First-principles data

r²SCAN predicts that Sc4GePTe2 (space group P2/m) has an elastic constant C44 of 60.5 GPa, an elastic constant C55 of 60.0 GPa, an elastic constant C66 of 53.2 GPa, an elastic constant C15 of -14.9 GPa, an elastic constant C25 of 15.0 GPa and an elastic constant C35 of 0.1 GPa. r²SCAN+rVV10 gives CsTlHg2Se4 (space group I222) an elastic constant C44 of 5.2 GPa, an elastic constant C55 of 9.0 GPa and an elastic constant C66 of 13.7 GPa. r²SCAN predicts that Y2Pt2Cu (space group Immm) has an elastic constant C44 of 20.3 GPa, an elastic constant C55 of 19.2 GPa and an elastic constant C66 of 60.3 GPa. r²SCAN predicts that Pb2GeF8 (space group C2/m) (remark: elastically unstable) has an elastic constant C11 of 88.6 GPa, an elastic constant C12 of 29.2 GPa, an elastic constant C13 of 43.6 GPa, an elastic constant C22 of 122 GPa, an elastic constant C23 of 29.5 GPa and an elastic constant C33 of 81.5 GPa. r²SCAN predicts that YIr2Al10 (space group Cmcm) has an elastic constant C44 of 76.1 GPa, an elastic constant C55 of 84.1 GPa and an elastic constant C66 of 78.9 GPa. r²SCAN predicts that Mg2RuGa (space group P63/mmc) has an elastic constant C11 of 168 GPa, an elastic constant C12 of 97.2 GPa, an elastic constant C13 of 56.1 GPa, an elastic constant C33 of 108 GPa and an elastic constant C44 of 43.4 GPa. r²SCAN gives KBrF6 (potassium hexafluorobromate) (space group R-3m) an elastic constant C11 of 35.9 GPa, an elastic constant C12 of 18.0 GPa, an elastic constant C13 of 9.1 GPa, an elastic constant C33 of 43.7 GPa, an elastic constant C44 of 7.2 GPa and an elastic constant C14 of 0.4 GPa. r²SCAN predicts that W2MoSi6 (space group C222) has an elastic constant C44 of 157 GPa, an elastic constant C55 of 157 GPa and an elastic constant C66 of 188 GPa. r²SCAN predicts that Ca2YZn3 (space group Cmmm) has an elastic constant C44 of 37.8 GPa, an elastic constant C55 of 37.4 GPa and an elastic constant C66 of 18.8 GPa. r²SCAN gives ordered Zr0.6Ti0.4 (space group C2/c) an elastic constant C44 of 32.6 GPa, an elastic constant C55 of 36.2 GPa, an elastic constant C66 of 42.1 GPa, an elastic constant C15 of 1.5 GPa, an elastic constant C25 of -2.8 GPa and an elastic constant C35 of -0.7 GPa. r²SCAN+U gives Ba2VF6 (space group P21/c) an elastic constant C11 of 40.7 GPa, an elastic constant C12 of 33.3 GPa, an elastic constant C13 of 25.6 GPa, an elastic constant C22 of 84.3 GPa, an elastic constant C23 of 45.5 GPa and an elastic constant C33 of 72.4 GPa. r²SCAN+U gives Ti4V(PO4)6 (space group R-3) an elastic constant C11 of 243 GPa, an elastic constant C12 of 104 GPa, an elastic constant C13 of 70.0 GPa, an elastic constant C33 of 141 GPa, an elastic constant C44 of 58.5 GPa and an elastic constant C14 of -4.5 GPa. r²SCAN+rVV10 gives Rb2AgAu3I8 (space group C2/c) an elastic constant C11 of 25.9 GPa, an elastic constant C12 of 13.8 GPa, an elastic constant C13 of 9.6 GPa, an elastic constant C22 of 26.1 GPa, an elastic constant C23 of 12.8 GPa and an elastic constant C33 of 24.3 GPa. r²SCAN predicts that Ca2Zn5In (space group Cmcm) has an elastic constant C44 of 14.7 GPa, an elastic constant C55 of 34.9 GPa and an elastic constant C66 of 23.7 GPa. r²SCAN gives YCrGe3 (space group P63/mmc) an elastic constant C11 of 164 GPa, an elastic constant C12 of 84.8 GPa, an elastic constant C13 of 39.3 GPa, an elastic constant C33 of 135 GPa and an elastic constant C44 of 43.9 GPa. r²SCAN predicts that Sc2Mg2Zn (space group I4/mmm) has an elastic constant C11 of 86.0 GPa, an elastic constant C12 of 39.7 GPa, an elastic constant C13 of 48.6 GPa, an elastic constant C33 of 60.4 GPa, an elastic constant C44 of 61.1 GPa and an elastic constant C66 of 49.7 GPa.